{"formula": "tetragonal Mg2RhAl intermetallic", "sg": "P4mm", "xc": "r²SCAN", "absorption of a small sphere in water (400 to 700 nm) [μm²/μm³]": 16, "absorption of a small sphere in water (700 to 1350 nm) [μm²/μm³]": 4.7}